DFT results

Calculations on an adsorbed Si atom on the Ir(111) surface (Si at 1.7 at./nm², strongest binding site) with BEEF-vdW on rescaled rev-vdW-DF2 geometries (remark: the same calculation in rev-vdW-DF2 missed its lab check on pure metals) yield an adsorption energy (Si taken from solid Si, negative if exothermic) of -1.22 eV.
Calculations on the gas-phase reaction Si(CH3)3(OCH3) + cyclo[OSiH2OSiH2OSiH2OSiH2] → Si(CH3)3(OSiH2OSiH2OSiH2OSiH2OCH3) (second reactant: a molecular model of a siloxane ring of four Si; surface modeled: silica) with r2SCAN-D4//ωB97X-D3(BJ) (remark: not checked against measurements) yield a singlet TS enthalpy relative to isolated reactants (T = 298 K) of 100.4 kJ/mol.
Calculations on a short-circuited SrRuO3/PbTiO3/SrRuO3 (001) capacitor with a tetragonal P4mm film and RuO2-terminated electrodes (ferroelectric thickness 21 cation layers, PbO terminal planes, cubic perovskite SrRuO3 contacts strained to match the film, ideally abrupt interfaces, one domain) with r2SCAN+rVV10 (remark: not checked against measurements) yield a mid-film ε_⊥ (vs. bulk clamped to the film's in-plane lattice) of -1.9 % and an avg. out-of-plane polar cation–anion offset (bulk) of 0.41 angstrom.
Calculations on the Ga–Ga pair (neutral atoms, isolated) (most stable electronic state found, E = 0 for the dissociated atoms) with scalar-relativistic ωB97M-V (remark: not checked against measurements) yield an interatomic potential at 0.6 Å of 836.9 eV, an interatomic potential at 0.7 Å of 484.7 eV, an interatomic potential at 0.8 Å of 292.2 eV, an interatomic potential at 0.9 Å of 172.8 eV, an interatomic potential at 1 Å of 103.2 eV and an interatomic potential at 1.1 Å of 63.47 eV.
Calculations on silver diffusing by the vacancy mechanism in TiN in Fm-3m (Ti-site substitutional–vacancy pair, vacancy also on the Ti site) with HSE06 on r2SCAN geometries (remark: not checked against measurements; a hybrid on so coarse a k-mesh is unreliable in a metal; activation energies built on it missed their lab check) yield a 3D migration barrier of 3.29 eV.
With r2SCAN meta-GGA, we obtain for Mg and Sn co-doped wurtzite AlN (12.5% and 12.5% of cation sites, respectively) (σ = 0, monodomain, single SQS configuration, Al36Mg6Sn6N48) (remark: not checked against measurements) an elastic stiffness C11 of 347 GPa, an elastic stiffness C12 of 127 GPa, an elastic stiffness C13 of 101 GPa, an elastic stiffness C33 of 316 GPa and an elastic stiffness C44 of 103 GPa.
Calculations on SiGe (F-43m) at a substitutional Bi doping level of 3.7×10²⁰ cm⁻³ (Ge-site dopant fraction x = 1.56%) (ordered alloy, periodically repeated neutral dopants, lattice constants fixed at the undoped r2SCAN values, no SOC) with r2SCAN meta-GGA (remark: not checked against measurements) yield a Fermi level position above the CBM (pristine host, same electron density, compensating jellium) of 0.150 eV.
Calculations on initially bare wurtzite ZnO(10-10), after replacing 1.5 O per nm² by 2 F each (1.34 nm² cell) with RPBE//r2SCAN+rVV10 yield a shift of the vacuum level from the unmodified surface, relative to the potential deep in the slab of 0.43 eV.